Calculated properties

crystal & space group & system & theory & remark & result \\
\hline
tetragonal Pd$_4$Se & P-42$_1$c & (001)-plane biaxial strain: -3% & DFT (r2SCAN) & - & density of states within about 0.2 eV of the Fermi energy 0.455 states/eV per atom; strain-induced change in total energy 11.24 meV/atom; direction-averaged in-plane stress σ$_{ip}$ (positive for tension) -3.472 GPa \\
Ba2AuSi & R3m & - & OFR2 & - & density of states within about 0.2 eV of the Fermi energy 0.721 states/eV per atom; mean Fermi velocity ⟨v$_F$⟩ 3.042 10⁵ m/s \\
Ta2Cr3Mn & R-3m & - & AM05 & - & density of states within about 0.2 eV of the Fermi energy 1.381 states/eV per atom \\
rock-salt TiC & Fm-3m & - & optB88-vdW & - & density of states within about 0.2 eV of the Fermi energy 0.147 states/eV per atom \\
B2 IrAl & - & (110)-plane biaxial strain: +1.5% & r2SCAN+rVV10 & - & density of states within about 0.2 eV of the Fermi energy 0.273 states/eV per atom; strain-induced change in total energy 8.318 meV/atom; direction-averaged in-plane stress σ$_{ip}$ (positive for tension) 6.418 GPa \\
orthorhombic SrNiPtZn$_2$ & Cmcm & - & DFT (r2SCAN) & doubtful & density of states within about 0.2 eV of the Fermi energy 0.330 states/eV per atom \\
orthorhombic TaW$_2$CN$_2$ & Amm2 & - & DFT (PBEsol) & - & density of states within about 0.2 eV of the Fermi energy 0.332 states/eV per atom; Hill shear modulus 235.5 GPa; Young's modulus E in the Hill approximation 587.3 GPa; intraband plasma frequency ω$_p$ (isotropic average) 4.273 eV; mean ρ$_0$ × λ over crystal directions 13.08 10⁻¹⁶ Ω m²; ν (Hill average) 0.247 \\
SnGe3 & R-3m & - & HSE12 & - & density of states within about 0.2 eV of the Fermi energy 0.015 states/eV per atom \\
hexagonal Ti$_2$Se & P6$_3$/mmc & (0001)-plane biaxial strain: -3.6% & WC & - & density of states within about 0.2 eV of the Fermi energy 0.538 states/eV per atom \\
tetragonal Hf$_3$VCN$_3$ & I4mm & - & TPSS & not the ground state & density of states within about 0.2 eV of the Fermi energy 0.355 states/eV per atom; spin polarization near the Fermi level 33.26 %; maximum local spin moment 1.694 μ_B \\
Ni3AgN & Pm-3m & -3% biaxial strain in the (001) plane & DFT (LDA) & - & density of states within about 0.2 eV of the Fermi energy 0.974 states/eV per atom; maximum local spin moment 0.000 μ_B; strain-induced change in total energy 27.35 meV/atom; direction-averaged in-plane stress σ$_{ip}$ (positive for tension) -14.85 GPa \\
orthorhombic NbWTiC$_3$ & Amm2 & - & LAK & - & density of states within about 0.2 eV of the Fermi energy 0.599 states/eV per atom \\
hexagonal ZrNi$_3$Si$_2$ & P6/mmm & - & HISS & - & density of states within about 0.2 eV of the Fermi energy 0.205 states/eV per atom; spin polarization near the Fermi level 13.22 %; maximum local spin moment 0.473 μ_B \\
rhombohedral Nb$_2$AuC & R-3m & - & hybrid DFT (HSE06) & - & density of states within about 0.2 eV of the Fermi energy 0.414 states/eV per atom; mean Fermi velocity ⟨v$_F$⟩ 5.821 10⁵ m/s \\
tetragonal SrRu$_2$As$_2$ & I4/mmm & - & WC & - & density of states within about 0.2 eV of the Fermi energy 0.337 states/eV per atom \\
rhombohedral PdNiO$_2$ & R-3m & - & hybrid DFT (HSE06) & - & density of states within about 0.2 eV of the Fermi energy 0.451 states/eV per atom; mean Fermi velocity ⟨v$_F$⟩ 3.868 10⁵ m/s \\